DFT results

MACE-MPA-0 (machine-learned potential) predicts that NiIn$_2$O$_4$ (space group No. 74) has a G$_{VRH}$ of 46.71 GPa, an aggregate Young's modulus Y (VRH) of 126.5 GPa, a ν$_H$ of 0.354, a longitudinal acoustic velocity (polycrystalline average) of 5.660 km s⁻¹, a polycrystalline shear wave velocity of 2.691 km s⁻¹ and a θ$_D$ from the mean sound velocity of 383.7 K.
SevenNet-l3i5 (machine-learned potential) gives SrHgS2O8 (space group R-3) a G$_{VRH}$ of 11.45 GPa, an aggregate Young's modulus Y (VRH) of 31.93 GPa, a second-order elastic constant C$_{11}$ of 81.39 GPa, a second-order elastic constant C$_{12}$ of 47.36 GPa, a second-order elastic constant C$_{13}$ of 37.18 GPa and a second-order elastic constant C$_{33}$ of 59.08 GPa.